Within r²SCAN, the Mg-Co-Rh-Sn compound MgCoRhSn (F-43m) is found to have an average QTAIM charge of Mg of 1.61 e, an average QTAIM charge of Co of -0.38 e, an average QTAIM charge of Rh of -1.38 e and an average QTAIM charge of Sn of 0.16 e.

Within r²SCAN, the Y-Mg-Rh-In compound YMgRhIn3 (Pmma) is found to have an average QTAIM charge of Y of 1.61 e, an average QTAIM charge of Mg of 1.53 e, an average QTAIM charge of Rh of -1.66 e and an average QTAIM charge of In of -0.49 e.

BiGeTe3 (P2_1/m) was studied in r2SCAN+rVV10, where its average QTAIM charge of Bi equals 0.73 e, its average QTAIM charge of Ge equals 0.41 e and its average QTAIM charge of Te equals -0.38 e.

Within r²SCAN, Y2Fe3Si5 (yttrium iron silicide) (Ibam) is found to have an average QTAIM charge of Y of 1.66 e, an average QTAIM charge of Fe of -0.40 e and an average QTAIM charge of Si of -0.42 e.

Sr4Al3Si (strontium aluminum silicide) (Pmm2) was studied in r²SCAN, where its average QTAIM charge of Sr equals 1.30 e, its average QTAIM charge of Al equals -0.97 e and its average QTAIM charge of Si equals -2.27 e.

Within r²SCAN, Mg3Au2Ge (magnesium gold germanide) (P4/mmm) is found to have an average QTAIM charge of Mg of 1.61 e, an average QTAIM charge of Au of -1.70 e and an average QTAIM charge of Ge of -1.43 e.

MgIr2Ge (magnesium iridium germanide) (P4/mmm) was studied in r²SCAN, where its average QTAIM charge of Mg equals 1.64 e, its average QTAIM charge of Ir equals -1.08 e and its average QTAIM charge of Ge equals 0.51 e.

Sr2MgCrN4 (strontium magnesium chromium nitride) (Pmmn) was studied in r²SCAN, where its average QTAIM charge of Sr equals 1.50 e, its average QTAIM charge of Mg equals 1.68 e, its average QTAIM charge of Cr equals 1.79 e and its average QTAIM charge of N equals -1.62 e.

Within r²SCAN, Ba2In2Sn2As (barium indium tin arsenide) (C2/m) is found to have an average QTAIM charge of Ba of 1.25 e, an average QTAIM charge of In of 0.13 e, an average QTAIM charge of Sn of -0.67 e and an average QTAIM charge of As of -1.42 e.

Within r²SCAN, La2Pd4ZnSb3 (P-4m2) is found to have an average QTAIM charge of La of 1.60 e, an average QTAIM charge of Pd of -0.74 e, an average QTAIM charge of Zn of 0.22 e and an average QTAIM charge of Sb of -0.15 e.

Within r²SCAN, ordered Sc1.5In0.5N (P6_3/mmc) is found to have an average QTAIM charge of Sc of 1.68 e, an average QTAIM charge of In of -1.12 e and an average QTAIM charge of N of -1.96 e.

the La-Y-Au compound La2YAu3 (Cmmm) was studied in r²SCAN, where its average QTAIM charge of La equals 1.46 e, its average QTAIM charge of Y equals 1.75 e and its average QTAIM charge of Au equals -1.56 e.

LaRuIrSi2 (lanthanum ruthenium iridium silicide) (I-4m2) was studied in r²SCAN, where its average QTAIM charge of La equals 1.60 e, its average QTAIM charge of Ru equals -0.86 e, its average QTAIM charge of Ir equals -1.69 e and its average QTAIM charge of Si equals 0.47 e.

Within r2SCAN+rVV10, Sr2NiSb2 (strontium nickel antimonide) (C2/m) is found to have an average QTAIM charge of Sr of 1.39 e, an average QTAIM charge of Ni of -0.51 e and an average QTAIM charge of Sb of -1.13 e.

the La-Pd-Ga compound La2Pd2Ga (C2/m) was studied in r²SCAN, where its average QTAIM charge of La equals 1.37 e, its average QTAIM charge of Pd equals -1.28 e and its average QTAIM charge of Ga equals -0.19 e.

Within r²SCAN, Sc5Ni9Si7 (scandium nickel silicide) (P-6) is found to have an average QTAIM charge of Sc of 1.57 e, an average QTAIM charge of Ni of -0.59 e and an average QTAIM charge of Si of -0.36 e.